Calculated properties

antipolar Pbca ZrO2 (100) slab in vacuum (6 cation layers), indexed on a 10.1 × 5.3 × 5.1 Å cell, with 1 × (O added as a peroxide) on each face per 27 Å² cell
functional: r²SCAN+rVV10
remark: not checked against measurements
mean metal–ligand bond distance ⟨d⟩ in metal layer 1 numbered from the surface and averaged over the two faces: 2.133 angstrom
mean metal–ligand bond distance ⟨d⟩ in metal layer 2 numbered from the surface and averaged over the two faces: 2.126 angstrom
mean metal–ligand bond distance ⟨d⟩ in metal layer 3 numbered from the surface and averaged over the two faces: 2.150 angstrom

free-standing (-111) slab of monoclinic (P21/c) Hf0.5Zr0.5O2 with 5 cation layers, Hf and Zr in alternate planes, with 1 × (O added as a peroxide) on each face per 44 Å² cell
functional: r²SCAN+rVV10
remark: not checked against measurements
mean cation–anion bond length in cation layer 1 (numbered from the higher-vacuum-level side): 2.120 angstrom
mean cation–anion bond length in cation layer 2 (numbered from the higher-vacuum-level side): 2.134 angstrom
mean cation–anion bond length in cation layer 3 (numbered from the higher-vacuum-level side): 2.133 angstrom
mean cation–anion bond length in cation layer 4 (numbered from the higher-vacuum-level side): 2.135 angstrom
mean cation–anion bond length in cation layer 5 (numbered from the higher-vacuum-level side): 2.117 angstrom

a free-standing (011) film of 8 cation layers cut from monoclinic (P21/c) HfO2, with 1 × (3 O replaced by 2 N) on each face per 37 Å² cell
functional: r²SCAN+rVV10
remark: not checked against measurements
mean metal–ligand bond distance ⟨d⟩ in metal layer 1 numbered from the surface and averaged over the two faces: 2.070 angstrom
mean metal–ligand bond distance ⟨d⟩ in metal layer 2 numbered from the surface and averaged over the two faces: 2.125 angstrom
mean metal–ligand bond distance ⟨d⟩ in metal layer 3 numbered from the surface and averaged over the two faces: 2.129 angstrom
mean metal–ligand bond distance ⟨d⟩ in metal layer 4 numbered from the surface and averaged over the two faces: 2.120 angstrom

free-standing rutile (P42/mnm) SnO2(101) slab with 6 cation layers, with 1 × (O added as a peroxide) on each face per 27 Å² cell
functional: r²SCAN+rVV10
remark: not checked against measurements
mean metal–ligand bond distance ⟨d⟩ in metal layer 1 numbered from the surface and averaged over the two faces: 2.043 angstrom
mean metal–ligand bond distance ⟨d⟩ in metal layer 2 numbered from the surface and averaged over the two faces: 2.060 angstrom
mean metal–ligand bond distance ⟨d⟩ in metal layer 3 numbered from the surface and averaged over the two faces: 2.061 angstrom

6-cation-layer free-standing (10-10) slab of hexagonal wurtzite ZnO (P63mc), 2×1 cell, with 1 × (3 O replaced by 2 N) on each face per 34 Å² cell
functional: r²SCAN+rVV10
remark: not checked against measurements
mean metal–ligand bond distance ⟨d⟩ in metal layer 1 numbered from the surface and averaged over the two faces: 1.879 angstrom
mean metal–ligand bond distance ⟨d⟩ in metal layer 2 numbered from the surface and averaged over the two faces: 1.982 angstrom
mean metal–ligand bond distance ⟨d⟩ in metal layer 3 numbered from the surface and averaged over the two faces: 1.969 angstrom

free-standing (01-11) film of 6 cation layers cut from hexagonal (P-3m1) La2O3, indexed on a 3.9 × 3.9 × 6.1 Å cell, 2×1 cell, with 5 HF taken up on each face per 55 Å² cell
functional: r²SCAN+rVV10
remark: not checked against measurements
mean metal–ligand bond distance ⟨d⟩ in metal layer 1 numbered from the surface and averaged over the two faces: 2.481 angstrom
mean metal–ligand bond distance ⟨d⟩ in metal layer 2 numbered from the surface and averaged over the two faces: 2.445 angstrom
mean metal–ligand bond distance ⟨d⟩ in metal layer 3 numbered from the surface and averaged over the two faces: 2.461 angstrom

a free-standing (010) film of 12 cation layers cut from θ (C2/m) Al2O3, indexed on a 11.8 × 2.9 × 5.6 Å cell, bare
functional: r²SCAN+rVV10
remark: not checked against measurements
mean cation–anion bond length in cation layer 1 (numbered from the higher-vacuum-level side): 1.757 angstrom
mean cation–anion bond length in cation layer 2 (numbered from the higher-vacuum-level side): 1.795 angstrom
mean cation–anion bond length in cation layer 3 (numbered from the higher-vacuum-level side): 1.846 angstrom
mean cation–anion bond length in cation layer 4 (numbered from the higher-vacuum-level side): 1.849 angstrom
mean cation–anion bond length in cation layer 5 (numbered from the higher-vacuum-level side): 1.850 angstrom
mean cation–anion bond length in cation layer 6 (numbered from the higher-vacuum-level side): 1.849 angstrom

unsupported slab model of β-Ga2O3(100) built from 6 cation layers of the C2/m crystal, indexed on a 12.2 × 3.0 × 5.8 Å cell, 2×1 cell, with 2 H2O taken up on each face per 35 Å² cell
functional: r²SCAN+rVV10
remark: not checked against measurements; sensitive to the arrangement of H
mean cation–anion bond length in cation layer 1 (numbered from the higher-vacuum-level side): 1.916 angstrom
mean cation–anion bond length in cation layer 2 (numbered from the higher-vacuum-level side): 1.931 angstrom
mean cation–anion bond length in cation layer 3 (numbered from the higher-vacuum-level side): 1.929 angstrom
mean cation–anion bond length in cation layer 4 (numbered from the higher-vacuum-level side): 1.930 angstrom
mean cation–anion bond length in cation layer 5 (numbered from the higher-vacuum-level side): 1.929 angstrom
mean cation–anion bond length in cation layer 6 (numbered from the higher-vacuum-level side): 1.941 angstrom

free-standing brookite TiO2 nanosheet with (001) faces and 10 cation layers, indexed on a 9.2 × 5.4 × 5.1 Å cell, bare
functional: r²SCAN+rVV10
remark: not checked against measurements
mean metal–ligand bond distance ⟨d⟩ in metal layer 1 numbered from the surface and averaged over the two faces: 1.836 angstrom
mean metal–ligand bond distance ⟨d⟩ in metal layer 2 numbered from the surface and averaged over the two faces: 1.915 angstrom
mean metal–ligand bond distance ⟨d⟩ in metal layer 3 numbered from the surface and averaged over the two faces: 1.941 angstrom
mean metal–ligand bond distance ⟨d⟩ in metal layer 4 numbered from the surface and averaged over the two faces: 1.942 angstrom
mean metal–ligand bond distance ⟨d⟩ in metal layer 5 numbered from the surface and averaged over the two faces: 1.943 angstrom

(210) slab in vacuum with 9 cation layers cleaved from bulk rock-salt MgO (space group Fm-3m), bare
functional: r²SCAN+rVV10
remark: not checked against measurements
mean metal–ligand bond distance ⟨d⟩ in metal layer 1 numbered from the surface and averaged over the two faces: 2.031 angstrom
mean metal–ligand bond distance ⟨d⟩ in metal layer 2 numbered from the surface and averaged over the two faces: 2.044 angstrom
mean metal–ligand bond distance ⟨d⟩ in metal layer 3 numbered from the surface and averaged over the two faces: 2.094 angstrom
mean metal–ligand bond distance ⟨d⟩ in metal layer 4 numbered from the surface and averaged over the two faces: 2.082 angstrom
mean metal–ligand bond distance ⟨d⟩ in metal layer 5 numbered from the surface and averaged over the two faces: 2.110 angstrom